Relaxed structures from a DFT study of an As vacancy near the interface of pseudomorphic In0.5Ga0.5P on GaAs(001)

They can include metastable forms and reference structures, such as a clean host or a free molecule. Learned potentials proposed many of the starting structures, and made any amorphous part.

A periodic cell (As47Ga76In20P48, charge +1), relaxed in r2SCAN:
191
Lattice="11.3359 0 0 0 11.3359 0 0 0 33.8213" pbc="T T T"
Ga 2.83 2.839 0.627
Ga 8.5 2.839 0.627
Ga 2.832 8.506 0.626
Ga 8.499 8.507 0.626
Ga 5.665 0.005 0.659
Ga 11.333 0.006 0.66
Ga 5.665 5.674 0.659
Ga 11.333 5.673 0.659
As 1.401 1.45 2.066
As 7.069 1.447 2.063
As 4.256 4.239 2.064
As 9.926 4.239 2.065
As 1.401 7.115 2.063
As 7.069 7.117 2.064
As 4.258 9.907 2.064
As 9.925 9.907 2.064
Ga 2.833 0.015 3.456
Ga 8.5 0.015 3.457
Ga 5.666 2.848 3.496
Ga 11.334 2.852 3.503
Ga 2.833 5.683 3.457
Ga 8.5 5.683 3.456
Ga -0.001 8.517 3.496
Ga 5.667 8.518 3.5
As 4.244 1.429 4.898
As 9.909 1.429 4.901
As 1.419 4.284 4.906
As 7.086 4.277 4.896
As 4.242 7.097 4.9
As 9.911 7.099 4.898
As 1.418 9.945 4.896
As 7.087 9.948 4.903
Ga 0 0.022 6.312
Ga 5.669 0.028 6.318
Ga 2.837 2.857 6.312
Ga 8.498 2.859 6.312
Ga 5.668 5.69 6.312
Ga 11.335 5.703 6.321
Ga 2.832 8.528 6.311
Ga 8.506 8.528 6.313
As 1.415 1.444 7.732
As 7.082 1.45 7.745
As 4.255 4.276 7.738
As 9.917 4.278 7.732
As 1.409 7.133 7.748
As 7.084 7.112 7.731
As 4.246 9.948 7.735
As 9.919 9.95 7.741
Ga 2.835 0.036 9.15
Ga 11.333 2.861 9.142
Ga 2.827 5.697 9.136
Ga 8.507 5.703 9.143
Ga 5.673 8.537 9.135
Ga 8.508 0.038 9.155
Ga 5.669 2.869 9.164
Ga 0.004 8.561 9.175
As 4.244 7.123 10.549
As 4.24 1.456 10.584
As 9.927 1.459 10.585
As 1.415 4.274 10.56
As 7.11 4.277 10.583
As 9.923 7.121 10.571
As 1.401 10.013 10.613
As 7.083 9.953 10.563
Ga 5.685 5.722 11.942
Ga 5.669 0.035 11.973
Ga 2.782 2.838 11.997
Ga 8.537 2.867 12.021
Ga 11.311 5.66 11.965
Ga 8.51 8.549 11.972
Ga 2.847 8.568 11.95
Ga 0.011 0.13 12.077
As 7.095 1.434 13.401
As 4.273 4.246 13.364
As 1.382 7.132 13.353
As 7.076 7.129 13.376
As 4.231 9.98 13.398
As 9.923 9.965 13.402
As 9.95 4.289 13.464
As 1.368 1.61 13.581
Ga 3.086 5.952 14.554
Ga 2.781 0.036 14.817
Ga 8.537 0.053 14.832
Ga 5.703 2.864 14.808
Ga 8.483 5.716 14.79
Ga 11.31 8.526 14.809
Ga 5.689 8.572 14.769
Ga 0.09 3.223 15.191
As 4.279 1.419 16.193
As 9.971 1.491 16.236
As 7.118 4.226 16.22
As 4.309 7.141 16.243
As 9.951 7.06 16.206
As 1.407 9.894 16.223
As 7.118 9.909 16.219
Ga 0.037 5.331 17.309
Ga 5.702 5.63 17.599
Ga 5.67 11.283 17.642
Ga 11.313 11.317 17.605
Ga 8.49 2.775 17.686
Ga 2.786 8.455 17.66
Ga 8.523 8.463 17.655
Ga 3.019 2.608 17.862
P 1.427 6.82 18.784
P 4.192 4.324 18.933
P 9.873 4.29 18.896
P 7.139 6.978 18.937
P 4.175 9.952 18.938
P 9.869 9.969 18.94
P 1.445 1.287 18.978
P 7.121 1.286 18.959
In 0.008 8.378 20.266
In 5.669 2.787 20.388
In 11.309 2.826 20.378
Ga 2.787 5.642 20.357
Ga 8.521 5.64 20.352
In 5.661 8.467 20.369
Ga 2.838 11.269 20.41
Ga 8.5 11.291 20.39
P 1.52 9.814 21.738
P 4.107 1.39 21.791
P 9.782 1.392 21.783
P 1.541 4.207 21.784
P 7.224 4.215 21.764
P 4.098 7.053 21.759
P 9.793 7.06 21.764
P 7.208 9.869 21.785
Ga 2.822 2.802 23.225
Ga 8.496 2.801 23.216
In 5.659 5.636 23.182
In 11.33 5.638 23.2
Ga 2.824 8.459 23.208
Ga 8.503 8.466 23.21
In 5.667 11.301 23.207
In 11.333 11.275 23.172
P 1.52 1.372 24.606
P 7.196 1.394 24.622
P 4.129 4.221 24.617
P 9.792 4.221 24.618
P 1.526 7.057 24.622
P 7.194 7.055 24.608
P 4.12 9.882 24.612
P 9.796 9.884 24.617
In 11.33 2.8 26.046
Ga 2.83 5.643 26.04
Ga 8.493 5.643 26.038
In 5.664 8.475 26.049
Ga 2.827 11.307 26.037
Ga 8.499 11.311 26.039
In 5.663 2.812 26.059
In 11.332 8.477 26.058
P 4.124 1.382 27.459
P 9.795 1.383 27.462
P 1.525 4.238 27.455
P 7.194 4.245 27.464
P 4.128 7.052 27.461
P 9.792 7.051 27.461
P 1.527 9.912 27.464
P 7.194 9.911 27.458
Ga 2.828 2.817 28.862
Ga 8.498 2.819 28.864
In 11.332 5.649 28.911
In 5.664 5.654 28.918
Ga 2.83 8.487 28.864
Ga 8.496 8.487 28.862
In 5.664 11.32 28.913
In 11.332 11.321 28.917
P 1.542 1.434 30.306
P 7.209 1.433 30.304
P 4.112 4.213 30.304
P 9.781 4.214 30.305
P 1.54 7.099 30.302
P 7.21 7.102 30.306
P 4.113 9.882 30.305
P 9.78 9.882 30.305
Ga 2.83 5.663 31.703
Ga 8.499 5.664 31.704
In 11.334 8.497 31.749
Ga 2.831 11.331 31.705
Ga 8.498 11.331 31.704
In 5.665 2.83 31.75
In 11.333 2.83 31.75
In 5.665 8.498 31.751
P 4.184 1.327 33.153
P 9.852 1.327 33.153
P 1.473 4.341 33.153
P 7.141 4.342 33.153
P 4.184 6.995 33.152
P 9.852 6.995 33.153
P 1.473 10.009 33.153
P 7.141 10.01 33.153

A periodic cell (As47Ga76In20P48, charge +2, net moment 1 μB), relaxed in r2SCAN:
191
Lattice="11.3359 0 0 0 11.3359 0 0 0 33.8213" pbc="T T T"
Ga 2.836 2.844 0.625
Ga 8.505 2.844 0.625
Ga 2.837 8.512 0.624
Ga 8.504 8.512 0.624
Ga 0.002 0.012 0.658
Ga 5.67 0.011 0.657
Ga 0.003 5.678 0.657
Ga 5.67 5.679 0.657
As 1.405 1.456 2.065
As 7.073 1.454 2.062
As 4.261 4.246 2.062
As 9.931 4.246 2.063
As 1.405 7.122 2.061
As 7.073 7.123 2.063
As 4.263 9.913 2.062
As 9.929 9.914 2.062
Ga 2.838 0.021 3.459
Ga 8.505 0.021 3.46
Ga 0.003 2.858 3.506
Ga 5.671 2.854 3.499
Ga 2.837 5.689 3.46
Ga 8.505 5.689 3.459
Ga 0.004 8.523 3.499
Ga 5.672 8.524 3.503
As 4.248 1.435 4.898
As 9.913 1.436 4.9
As 1.423 4.29 4.905
As 7.089 4.284 4.896
As 4.245 7.104 4.899
As 9.914 7.106 4.897
As 1.422 9.952 4.896
As 7.09 9.954 4.902
Ga 0.004 0.029 6.321
Ga 5.673 0.034 6.328
Ga 2.84 2.864 6.321
Ga 8.501 2.865 6.321
Ga 0.003 5.709 6.33
Ga 5.671 5.696 6.321
Ga 2.836 8.534 6.32
Ga 8.509 8.534 6.322
As 1.418 1.451 7.734
As 7.084 1.457 7.748
As 4.257 4.283 7.74
As 9.92 4.285 7.734
As 1.411 7.14 7.75
As 7.087 7.119 7.733
As 4.249 9.955 7.737
As 9.923 9.957 7.743
Ga 2.83 5.704 9.15
Ga 5.676 8.543 9.149
Ga 2.838 0.042 9.164
Ga 8.512 0.044 9.168
Ga 0 2.868 9.155
Ga 5.671 2.875 9.177
Ga 8.51 5.709 9.156
Ga 0.007 8.569 9.188
As 4.241 1.463 10.589
As 9.931 1.466 10.589
As 1.418 4.281 10.565
As 7.113 4.283 10.586
As 4.246 7.13 10.554
As 9.925 7.128 10.575
As 1.403 10.02 10.619
As 7.086 9.96 10.567
Ga 5.672 0.042 11.986
Ga 2.783 2.844 12.013
Ga 8.539 2.873 12.036
Ga 5.688 5.727 11.954
Ga 11.312 5.667 11.978
Ga 2.849 8.574 11.965
Ga 8.513 8.556 11.985
Ga 0.015 0.139 12.094
As 7.098 1.44 13.408
As 4.276 4.252 13.37
As 1.384 7.138 13.359
As 7.078 7.136 13.38
As 4.233 9.987 13.404
As 9.926 9.973 13.409
As 9.953 4.294 13.47
As 1.365 1.622 13.592
Ga 3.092 5.962 14.562
Ga 2.781 0.043 14.829
Ga 8.541 0.061 14.845
Ga 5.705 2.87 14.82
Ga 8.485 5.721 14.8
Ga 11.313 8.533 14.82
Ga 5.693 8.579 14.781
Ga 0.094 3.25 15.219
As 4.284 1.423 16.2
As 9.976 1.501 16.24
As 7.122 4.231 16.226
As 4.314 7.148 16.25
As 9.951 7.068 16.211
As 1.41 9.901 16.229
As 7.123 9.915 16.226
Ga 0.032 5.345 17.323
Ga 5.708 5.636 17.61
Ga 11.315 11.324 17.615
Ga 8.494 2.779 17.698
Ga 2.79 8.462 17.67
Ga 8.526 8.469 17.666
Ga 5.674 11.287 17.651
Ga 3.034 2.606 17.88
P 1.432 6.824 18.788
P 4.199 4.33 18.941
P 9.876 4.295 18.904
P 7.144 6.984 18.944
P 4.18 9.957 18.944
P 9.873 9.975 18.946
P 1.45 1.292 18.985
P 7.125 1.29 18.966
In 0.012 8.383 20.273
In 5.675 2.793 20.397
In 11.315 2.831 20.386
Ga 2.791 5.646 20.366
Ga 8.525 5.646 20.361
In 5.665 8.473 20.377
Ga 2.842 11.274 20.418
Ga 8.505 11.297 20.399
P 1.525 9.818 21.743
P 4.112 1.396 21.796
P 9.787 1.398 21.787
P 1.546 4.213 21.789
P 7.229 4.221 21.77
P 4.102 7.059 21.763
P 9.798 7.066 21.769
P 7.213 9.875 21.791
Ga 2.828 2.807 23.231
Ga 8.501 2.806 23.222
In 5.662 5.642 23.187
In 11.334 5.644 23.205
Ga 2.828 8.464 23.214
Ga 8.508 8.472 23.215
In 0.002 11.281 23.176
In 5.671 11.307 23.212
P 1.525 1.377 24.609
P 7.201 1.398 24.626
P 4.134 4.227 24.621
P 9.797 4.227 24.622
P 1.531 7.062 24.627
P 7.199 7.06 24.612
P 4.125 9.888 24.616
P 9.801 9.891 24.62
In -0.001 2.805 26.048
Ga 2.835 5.648 26.044
Ga 8.498 5.649 26.041
Ga 2.832 11.313 26.04
Ga 8.505 11.316 26.042
In 5.668 2.817 26.06
In 0.001 8.483 26.06
In 5.669 8.48 26.05
P 4.129 1.388 27.461
P 9.8 1.389 27.465
P 1.53 4.242 27.458
P 7.199 4.25 27.466
P 4.133 7.058 27.464
P 9.797 7.058 27.463
P 1.532 9.916 27.466
P 7.199 9.915 27.46
Ga 2.833 2.822 28.863
Ga 8.503 2.825 28.865
In 0.001 5.655 28.91
In 5.669 5.66 28.917
Ga 2.836 8.492 28.865
Ga 8.502 8.492 28.864
In 0.002 11.327 28.917
In 5.669 11.326 28.912
P 1.547 1.438 30.308
P 7.214 1.437 30.305
P 4.117 4.22 30.305
P 9.786 4.221 30.306
P 1.546 7.104 30.303
P 7.215 7.107 30.307
P 4.118 9.889 30.306
P 9.785 9.889 30.306
Ga 2.836 0.001 31.705
Ga 8.503 0.001 31.704
In 0.003 2.836 31.747
In 5.67 2.836 31.747
Ga 2.835 5.668 31.703
Ga 8.504 5.669 31.704
In 0.003 8.503 31.746
In 5.671 8.504 31.747
P 4.19 1.334 33.153
P 9.858 1.334 33.153
P 1.477 4.346 33.153
P 7.145 4.347 33.153
P 4.189 7.002 33.152
P 9.858 7.002 33.153
P 1.477 10.014 33.154
P 7.145 10.015 33.153

A periodic cell (As47Ga76In20P48, charge +3), relaxed in r2SCAN:
191
Lattice="11.3359 0 0 0 11.3359 0 0 0 33.8213" pbc="T T T"
Ga 2.836 2.843 0.622
Ga 8.505 2.843 0.623
Ga 2.837 8.511 0.622
Ga 8.505 8.511 0.622
Ga 0.003 0.011 0.656
Ga 5.671 0.01 0.655
Ga 0.003 5.678 0.655
Ga 5.671 5.679 0.655
As 1.404 1.457 2.061
As 7.073 1.454 2.058
As 4.261 4.246 2.057
As 9.931 4.246 2.059
As 1.405 7.122 2.058
As 7.072 7.123 2.059
As 4.263 9.913 2.058
As 9.929 9.915 2.058
Ga 2.838 0.021 3.459
Ga 8.505 0.021 3.46
Ga 0.004 2.859 3.506
Ga 5.671 2.855 3.499
Ga 2.838 5.689 3.459
Ga 8.505 5.689 3.459
Ga 0.004 8.523 3.499
Ga 5.673 8.524 3.504
As 4.248 1.437 4.894
As 9.913 1.438 4.896
As 1.423 4.292 4.902
As 7.088 4.285 4.893
As 4.245 7.105 4.896
As 9.914 7.107 4.893
As 1.421 9.953 4.892
As 7.09 9.956 4.9
Ga 0.004 0.031 6.324
Ga 5.673 0.036 6.331
Ga 2.841 2.865 6.324
Ga 8.501 2.866 6.324
Ga 0.003 5.711 6.332
Ga 5.671 5.697 6.323
Ga 2.836 8.535 6.323
Ga 8.51 8.535 6.325
As 1.418 1.453 7.732
As 7.083 1.46 7.746
As 4.257 4.285 7.739
As 9.92 4.287 7.731
As 1.411 7.142 7.748
As 7.086 7.12 7.731
As 4.248 9.958 7.736
As 9.923 9.959 7.74
Ga 2.837 0.044 9.169
Ga 8.513 0.046 9.172
Ga 0.001 2.871 9.16
Ga 5.671 2.876 9.182
Ga 2.83 5.705 9.154
Ga 8.51 5.71 9.16
Ga 5.676 8.545 9.153
Ga 0.007 8.57 9.192
As 4.239 1.466 10.59
As 9.931 1.468 10.588
As 1.418 4.284 10.565
As 7.113 4.284 10.586
As 4.246 7.132 10.554
As 9.925 7.13 10.573
As 1.402 10.022 10.618
As 7.085 9.963 10.566
Ga 5.671 0.043 11.99
Ga 2.781 2.845 12.02
Ga 8.54 2.875 12.042
Ga 5.688 5.728 11.96
Ga 11.311 5.67 11.983
Ga 2.848 8.575 11.97
Ga 8.513 8.558 11.989
Ga 0.016 0.142 12.101
As 7.097 1.442 13.408
As 4.276 4.254 13.37
As 1.383 7.14 13.36
As 7.078 7.137 13.38
As 4.233 9.989 13.404
As 9.926 9.975 13.408
As 9.952 4.297 13.469
As 1.361 1.626 13.595
Ga 3.096 5.968 14.563
Ga 2.781 0.044 14.833
Ga 8.54 0.062 14.85
Ga 5.704 2.87 14.823
Ga 8.483 5.723 14.806
Ga 11.312 8.535 14.824
Ga 5.694 8.58 14.786
Ga 0.09 3.26 15.229
As 4.286 1.421 16.201
As 9.976 1.502 16.239
As 7.122 4.231 16.225
As 9.949 7.072 16.211
As 1.41 9.902 16.229
As 7.124 9.916 16.227
As 4.316 7.151 16.251
Ga 0.027 5.351 17.326
Ga 5.709 5.637 17.614
Ga 11.313 11.324 17.619
Ga 8.493 2.777 17.702
Ga 2.789 8.463 17.675
Ga 8.525 8.47 17.668
Ga 5.675 11.286 17.652
Ga 3.041 2.6 17.887
P 1.432 6.823 18.787
P 4.199 4.331 18.941
P 9.876 4.294 18.902
P 7.145 6.984 18.945
P 4.18 9.957 18.945
P 9.872 9.976 18.947
P 1.449 1.29 18.986
P 7.125 1.289 18.967
In 0.012 8.382 20.273
In 5.675 2.792 20.398
In 11.315 2.831 20.386
Ga 2.79 5.645 20.368
Ga 8.525 5.644 20.363
In 5.665 8.472 20.378
Ga 2.841 11.272 20.42
Ga 8.505 11.296 20.402
P 1.524 9.815 21.742
P 4.112 1.396 21.795
P 9.787 1.398 21.786
P 1.547 4.211 21.789
P 7.23 4.218 21.77
P 4.101 7.059 21.762
P 9.798 7.065 21.768
P 7.213 9.872 21.791
Ga 2.828 2.805 23.232
Ga 8.502 2.804 23.224
In 5.663 5.64 23.186
In 11.335 5.643 23.204
Ga 2.828 8.462 23.216
Ga 8.508 8.47 23.216
In 0.002 11.28 23.175
In 5.671 11.306 23.21
P 1.526 1.374 24.607
P 7.201 1.395 24.625
P 4.134 4.226 24.619
P 9.798 4.226 24.62
P 1.532 7.059 24.626
P 7.199 7.057 24.611
P 4.125 9.887 24.614
P 9.802 9.89 24.618
In 0 2.803 26.046
Ga 2.835 5.645 26.045
Ga 8.498 5.647 26.042
In 5.669 8.478 26.048
Ga 2.832 11.31 26.041
Ga 8.505 11.314 26.043
In 5.669 2.815 26.058
In 0.001 8.482 26.058
P 4.13 1.388 27.458
P 9.8 1.389 27.462
P 1.53 4.238 27.456
P 7.2 4.246 27.465
P 4.134 7.058 27.461
P 9.798 7.057 27.461
P 1.532 9.913 27.464
P 7.199 9.912 27.458
Ga 2.834 2.82 28.865
Ga 8.503 2.822 28.866
In 0.001 5.653 28.908
In 5.669 5.658 28.914
Ga 2.836 8.489 28.866
Ga 8.502 8.49 28.865
In 0.002 11.325 28.914
In 5.67 11.324 28.909
P 1.547 1.435 30.306
P 7.213 1.434 30.303
P 4.117 4.22 30.303
P 9.787 4.221 30.304
P 1.545 7.101 30.301
P 7.215 7.104 30.305
P 4.119 9.889 30.303
P 9.785 9.889 30.303
Ga 8.503 -0.001 31.704
In 0.003 2.834 31.745
In 5.671 2.834 31.744
Ga 2.835 5.666 31.703
Ga 8.504 5.668 31.704
In 0.003 8.502 31.743
In 5.671 8.503 31.745
Ga 2.836 11.335 31.705
P 4.19 7.002 33.148
P 4.19 1.334 33.15
P 9.858 1.334 33.15
P 1.477 4.345 33.151
P 7.145 4.345 33.151
P 9.858 7.002 33.15
P 1.476 10.013 33.151
P 7.145 10.013 33.151

A periodic cell (As47Ga76In20P48, charge +3), relaxed in r2SCAN:
191
Lattice="11.3359 0 0 0 11.3359 0 0 0 33.8213" pbc="T T T"
Ga 2.838 2.833 0.619
Ga 8.508 2.832 0.62
Ga 2.84 8.5 0.619
Ga 8.507 8.5 0.619
Ga 0.005 -0.001 0.653
Ga 5.673 -0.001 0.653
Ga 0.005 5.667 0.653
Ga 5.673 5.668 0.653
As 1.415 1.437 2.057
As 7.083 1.435 2.056
As 4.271 4.227 2.054
As 9.942 4.226 2.057
As 1.415 7.103 2.055
As 7.082 7.104 2.056
As 4.273 9.894 2.055
As 9.939 9.895 2.055
Ga 2.849 0 3.456
Ga 8.517 0 3.457
Ga 0.018 2.835 3.503
Ga 5.683 2.836 3.496
Ga 2.849 5.669 3.457
Ga 8.517 5.669 3.456
Ga 0.015 8.502 3.497
Ga 5.684 8.504 3.501
As 4.268 1.408 4.89
As 9.934 1.407 4.894
As 1.446 4.26 4.899
As 7.108 4.258 4.889
As 4.266 7.076 4.893
As 9.933 7.079 4.891
As 1.44 9.925 4.889
As 7.11 9.926 4.897
Ga 5.693 0.007 6.325
Ga 2.868 2.836 6.324
Ga 8.524 2.837 6.317
Ga 0.023 5.674 6.325
Ga 5.693 5.669 6.323
Ga 2.855 8.504 6.317
Ga 8.529 8.506 6.324
Ga 0.024 11.334 6.324
As 1.444 1.42 7.728
As 7.116 1.423 7.738
As 4.296 4.246 7.743
As 9.944 4.252 7.729
As 1.442 7.094 7.737
As 7.114 7.084 7.732
As 4.276 9.92 7.728
As 9.951 9.918 7.742
Ga 5.701 8.51 9.15
Ga 2.867 0.009 9.157
Ga 8.539 0.011 9.169
Ga 0.028 2.835 9.156
Ga 5.724 2.841 9.187
Ga 2.862 5.664 9.151
Ga 8.536 5.672 9.166
Ga 0.033 8.507 9.18
As 4.283 1.426 10.571
As 9.959 1.432 10.584
As 7.174 4.237 10.614
As 1.44 4.252 10.562
As 4.285 7.083 10.55
As 9.956 7.076 10.585
As 7.118 9.92 10.563
As 1.44 9.951 10.585
Ga 0.031 0.045 12.039
Ga 5.712 0.011 11.982
Ga 2.826 2.812 11.986
Ga 0 5.616 12.011
Ga 5.727 5.684 11.964
Ga 2.883 8.524 11.959
Ga 8.535 8.507 11.99
Ga 8.629 2.85 12.096
As 7.126 1.422 13.404
As 4.295 4.224 13.362
As 1.406 7.109 13.364
As 7.139 7.066 13.398
As 4.294 9.917 13.377
As 9.937 9.937 13.403
As 1.447 1.458 13.474
As 10.112 4.201 13.584
Ga 3.113 5.932 14.566
Ga 8.554 0.04 14.844
Ga 5.692 2.813 14.82
Ga 8.534 5.616 14.826
Ga 0.025 8.538 14.817
Ga 5.736 8.528 14.781
Ga 2.876 11.318 14.803
Ga 0.402 2.942 15.228
As 4.221 1.454 16.204
As 9.986 1.484 16.235
As 7.074 4.23 16.227
As 9.899 7.131 16.193
As 4.301 7.157 16.247
As 1.402 9.939 16.222
As 7.084 9.946 16.223
Ga 2.525 2.855 17.373
Ga 5.629 0.02 17.632
Ga 5.627 5.621 17.639
Ga 2.801 8.54 17.646
Ga 8.482 2.803 17.651
Ga 8.445 8.506 17.681
Ga 11.274 11.321 17.66
Ga 11.107 5.855 17.828
P 4.021 4.288 18.79
P 1.425 1.338 18.904
P 7.107 1.334 18.945
P 1.47 6.994 18.932
P 7.092 6.982 18.943
P 4.174 10.005 18.942
P 9.817 4.302 18.98
P 9.815 9.982 18.96
In 5.55 2.841 20.278
Ga 2.807 0.018 20.363
In 11.327 2.807 20.385
Ga 2.812 5.62 20.367
Ga 8.438 5.668 20.413
In 5.635 8.496 20.376
In 11.294 8.498 20.386
Ga 8.459 11.331 20.399
P 7.129 4.21 21.742
P 4.083 1.435 21.771
P 9.753 1.423 21.782
P 1.519 4.231 21.788
P 4.081 7.075 21.76
P 9.753 7.084 21.79
P 1.525 9.907 21.764
P 7.181 9.897 21.79
In 5.633 0.002 23.191
Ga 2.805 2.828 23.226
Ga 8.447 2.826 23.201
In 5.632 5.66 23.193
In 11.306 5.657 23.206
Ga 2.803 8.489 23.208
Ga 8.471 8.497 23.229
In 11.305 11.327 23.196
P 1.507 1.407 24.617
P 7.17 1.41 24.617
P 4.106 4.244 24.623
P 9.756 4.239 24.604
P 1.507 7.08 24.618
P 7.171 7.073 24.616
P 4.104 9.91 24.607
P 9.777 9.912 24.622
In 11.303 2.829 26.043
Ga 2.81 5.663 26.043
Ga 8.475 5.661 26.04
In 5.642 8.499 26.047
Ga 2.811 11.326 26.039
Ga 8.477 11.332 26.041
In 5.645 2.831 26.056
In 11.315 8.498 26.056
P 4.114 1.397 27.457
P 9.781 1.4 27.459
P 1.508 4.252 27.454
P 7.183 4.255 27.463
P 4.115 7.069 27.458
P 9.782 7.065 27.457
P 1.516 9.923 27.462
P 7.181 9.922 27.457
Ga 2.816 2.828 28.859
Ga 8.488 2.83 28.865
In 5.653 5.667 28.91
In 11.32 5.664 28.909
Ga 2.82 8.497 28.865
Ga 8.487 8.497 28.861
In 5.654 11.333 28.909
In 11.322 11.334 28.91
P 1.538 1.435 30.302
P 7.206 1.435 30.302
P 4.109 4.22 30.298
P 9.778 4.221 30.303
P 1.538 7.102 30.301
P 7.207 7.103 30.302
P 4.111 9.889 30.301
P 9.778 9.889 30.299
In 5.663 2.834 31.741
In 11.332 2.833 31.743
Ga 2.829 5.664 31.701
Ga 8.498 5.666 31.702
In 5.664 8.501 31.742
In 11.332 8.501 31.742
Ga 2.83 11.333 31.702
Ga 8.498 11.333 31.702
P 4.191 1.325 33.147
P 9.86 1.324 33.147
P 1.478 4.335 33.148
P 7.146 4.335 33.149
P 4.192 6.992 33.146
P 9.859 6.992 33.148
P 1.478 10.004 33.148
P 7.146 10.003 33.148

A periodic cell (As47Ga76In20P48, charge +2, net moment 1 μB), relaxed in r2SCAN:
191
Lattice="11.3359 0 0 0 11.3359 0 0 0 33.8213" pbc="T T T"
Ga 2.835 2.836 0.618
Ga 8.504 2.836 0.62
Ga 2.835 8.503 0.62
Ga 8.503 8.504 0.618
Ga 0.001 0.003 0.654
Ga 5.67 0.002 0.652
Ga 0.001 5.67 0.652
Ga 5.668 5.67 0.654
As 1.407 1.443 2.056
As 7.075 1.44 2.055
As 4.262 4.231 2.056
As 9.933 4.233 2.056
As 1.405 7.107 2.056
As 7.074 7.11 2.055
As 4.264 9.899 2.055
As 9.931 9.9 2.055
Ga 2.836 0.003 3.451
Ga 8.503 0.003 3.453
Ga 0.004 2.84 3.496
Ga 5.669 2.836 3.493
Ga 2.833 5.668 3.454
Ga 8.503 5.671 3.451
Ga 0.001 8.505 3.493
Ga 5.669 8.505 3.495
As 4.249 1.411 4.889
As 9.917 1.415 4.887
As 1.423 4.263 4.901
As 7.09 4.262 4.886
As 4.245 7.078 4.887
As 9.913 7.082 4.889
As 1.423 9.93 4.886
As 7.091 9.93 4.892
Ga 0.003 0.006 6.311
Ga 5.669 0.004 6.318
Ga 2.841 2.832 6.319
Ga 8.505 2.84 6.308
Ga 5.666 5.669 6.311
Ga 11.331 5.678 6.323
Ga 2.833 8.503 6.308
Ga 8.503 8.506 6.315
As 1.42 1.415 7.731
As 7.092 1.425 7.725
As 4.261 4.25 7.732
As 9.912 4.257 7.731
As 1.413 7.1 7.733
As 7.078 7.088 7.723
As 4.25 9.915 7.723
As 9.922 9.929 7.724
Ga 0.008 2.845 9.146
Ga 2.827 5.665 9.146
Ga 8.507 0.009 9.152
Ga 5.688 2.839 9.159
Ga 8.485 5.673 9.157
Ga 0.001 8.527 9.159
Ga 5.665 8.502 9.151
Ga 2.835 11.323 9.156
As 4.27 1.405 10.546
As 9.901 7.11 10.545
As 9.929 1.433 10.56
As 1.416 4.254 10.563
As 7.088 4.254 10.601
As 4.244 7.083 10.558
As 1.416 9.928 10.601
As 7.085 9.922 10.557
Ga 11.309 5.696 11.95
Ga 0.002 0.048 12.013
Ga 2.857 2.812 11.955
Ga 8.542 2.84 12.015
Ga 5.635 5.674 12.004
Ga 2.836 8.477 12.006
Ga 8.494 8.516 11.988
Ga 5.678 11.332 11.985
As 7.102 1.419 13.395
As 1.437 1.479 13.427
As 4.195 4.245 13.41
As 9.974 4.28 13.422
As 1.402 7.035 13.405
As 7.077 7.079 13.393
As 4.243 9.92 13.394
As 9.918 9.946 13.393
Ga 8.57 0.073 14.839
Ga 5.678 2.859 14.764
Ga 8.488 5.649 14.803
Ga 5.605 8.444 14.8
Ga 0.019 8.517 14.762
Ga 2.809 11.327 14.805
Ga 0.348 3.195 14.888
Ga 2.505 5.351 14.881
As 4.287 1.413 16.175
As 10.081 1.592 16.163
As 7.074 4.229 16.215
As 4.121 6.967 16.152
As 9.897 7.139 16.172
As 1.404 9.898 16.216
As 7.074 9.902 16.178
Ga 11.319 0.025 17.575
Ga 8.525 2.815 17.609
Ga 5.644 5.682 17.574
Ga 2.851 8.48 17.608
Ga 5.69 11.307 17.626
Ga 8.469 8.528 17.658
Ga 3.051 2.624 17.841
Ga 11.137 5.875 17.788
P 7.158 1.331 18.921
P 4.187 4.347 18.939
P 1.492 6.988 18.935
P 7.12 6.999 18.923
P 4.194 9.983 18.925
P 9.862 10.02 18.919
P 1.455 1.32 18.954
P 9.854 4.313 18.95
In 0.009 2.841 20.393
In 5.688 2.812 20.367
Ga 2.816 5.645 20.417
Ga 8.477 5.686 20.386
In 5.667 8.499 20.368
In 11.319 8.518 20.358
Ga 2.855 11.31 20.393
Ga 8.502 11.335 20.38
P 4.126 1.422 21.782
P 9.786 1.427 21.781
P 1.543 4.232 21.812
P 7.212 4.239 21.78
P 4.116 7.091 21.779
P 9.783 7.102 21.775
P 1.546 9.897 21.779
P 7.216 9.905 21.779
Ga 2.841 2.822 23.234
Ga 8.501 2.829 23.223
In 5.662 5.667 23.207
In 11.324 5.676 23.211
Ga 2.833 8.493 23.225
Ga 8.498 8.505 23.222
In 5.673 11.329 23.206
In 11.333 11.333 23.202
P 1.535 1.41 24.625
P 7.202 1.417 24.624
P 4.135 4.244 24.628
P 9.795 4.248 24.623
P 1.53 7.086 24.627
P 7.202 7.085 24.621
P 4.132 9.913 24.621
P 9.801 9.915 24.624
Ga 8.502 -0.001 26.045
Ga 2.832 5.665 26.046
Ga 8.498 5.667 26.047
Ga 2.834 11.33 26.047
In 5.671 2.831 26.064
In 11.335 2.832 26.056
In 5.667 8.5 26.059
In 11.334 8.503 26.064
P 4.134 1.402 27.465
P 9.802 1.404 27.465
P 1.532 4.261 27.464
P 7.202 4.263 27.468
P 4.133 7.07 27.464
P 9.8 7.071 27.465
P 1.534 9.93 27.468
P 7.201 9.93 27.464
In 0.001 0.001 28.917
Ga 2.834 2.832 28.864
Ga 8.503 2.834 28.866
In 0 5.667 28.916
In 5.667 5.668 28.917
Ga 2.834 8.5 28.866
Ga 8.501 8.502 28.865
In 5.669 11.335 28.917
P 1.549 1.443 30.306
P 7.217 1.443 30.305
P 4.119 4.224 30.305
P 9.788 4.225 30.306
P 1.548 7.11 30.305
P 7.216 7.111 30.305
P 4.12 9.892 30.305
P 9.788 9.893 30.305
Ga 2.835 0 31.702
Ga 8.503 0.001 31.701
In 0.001 2.835 31.746
In 5.669 2.835 31.745
Ga 2.834 5.668 31.701
Ga 8.502 5.669 31.702
In 0.001 8.503 31.745
In 5.669 8.502 31.746
P 4.191 1.328 33.149
P 9.859 1.329 33.149
P 1.479 4.342 33.149
P 4.19 6.996 33.149
P 9.859 6.997 33.149
P 7.147 10.01 33.148
P 7.146 4.342 33.15
P 1.479 10.01 33.15
